We ran MS1 on NiP2 in Pnnm and found that its electronic density of states near the Fermi level (within about 0.4 eV) is 0.184 states/eV per atom. We ran LAK on AuRhHf4 in P4/mmm and found that its electronic density of states near the Fermi level (within about 0.4 eV) is 0.503 states/eV per atom. When WTaS4 in Pmma is calculated with LDA, the electronic density of states near the Fermi level (within about 0.4 eV) is 0.465 states/eV per atom. We ran PBEsol+U on a neutral Sc_Ti center in Ti2ScBa3O9 in P-3m1 (30-atom cell) and found that its electronic density of states near the Fermi level (within about 0.4 eV) is 0.652 states/eV per atom, its spin polarisation near the Fermi level is -1.88 % and its largest local magnetic moment (spin contribution) is 0.017 μB. When In3AgAu6 in P21/m is calculated with r²SCAN, the electronic density of states near the Fermi level (within about 0.4 eV) is 0.285 states/eV per atom. When Al4NiCo2Ru in P4/mmm is calculated with PBEsol, the electronic density of states near the Fermi level (within about 0.4 eV) is 0.483 states/eV per atom, the spin polarisation near the Fermi level is 0.09 % and the largest local magnetic moment (spin contribution) is 0.036 μB. When a neutral W_Ge center in RuWGe2 in Fm-3m (32-atom cell) is calculated with HSE06, the electronic density of states near the Fermi level (within about 0.4 eV) is 0.785 states/eV per atom. When Mn substituting for Pt (site 1 of 4) in NbPt3 in P21/m (4.17% Mn) is calculated with r2SCAN+rVV10, the electronic density of states near the Fermi level (within about 0.4 eV) is 0.481 states/eV per atom, the spin polarisation near the Fermi level is -9.49 %, the total magnetization of the cell is 3.582 μB and the largest local magnetic moment (spin contribution) is 3.902 μB. When WTa in P-1 is calculated with r2SCAN+SOC, the electronic density of states near the Fermi level (within about 0.4 eV) is 0.699 states/eV per atom. We ran HSE06 on a neutral Cu_i center in Cu2AgY5 in I4/mcm (32-atom cell) and found that its electronic density of states near the Fermi level (within about 0.4 eV) is 0.871 states/eV per atom. We ran r²SCAN on Ta substituting for Ti in Ti4Co7Ge6 in Im-3m (1 in 8) and found that its electronic density of states near the Fermi level (within about 0.4 eV) is 0.775 states/eV per atom. When a Zr_Ti center in Cr4TaTi in F-43m (1 in 4) is calculated with HSEsol, the electronic density of states near the Fermi level (within about 0.4 eV) is 0.407 states/eV per atom.